Calculated properties

1. Ba$_{2}$SH$_{2}$ (P-3m1): SevenNet-0 (machine-learned potential) second-order elastic constant C$_{44}$ 15.66 GPa, Voigt-Reuss-Hill Poisson ratio ν$_{VRH}$ 0.292, polycrystalline longitudinal sound velocity 3.466 km/s, aggregate shear-wave velocity V$_{S}$ 1.878 km/s, elastic-constant Debye temperature T$_{D}$ 209.5 K
2. Cu$_{5}$Ge (R32), +2.4% (0001) biaxial strain: PBEsol computed VBM–CBM gap 0.00 eV
3. In2AlN3 (P-3m1), -0.8% biaxial strain in the (0001) plane: r²SCAN0 computed minimum direct band gap 3.420 eV
4. Sr$_{3}$ZnMg$_{3}$Si$_{2}$ (P-62m): r²SCAN electronic density of states near the Fermi level (within about 0.2 eV) 0.715 states/eV per atom
5. Sc$_{2}$Co$_{4}$BCSi$_{2}$ (Amm2): r²SCAN+rVV10 volume 11.2 Å³ per atom
6. LaY$_{2}$In$_{3}$ (P4/mmm): PBEsol compression modulus 60 GPa
7. AuGa$_{2}$AlSb$_{4}$ (C2/m): r²SCAN+SOC ΔH$_{f}$ 0.06 eV per atom
8. Pb$_{2}$HfTiO$_{6}$ (Imm2): MACE-MPA-0 (machine-learned potential) volume 14.8 Å³ per atom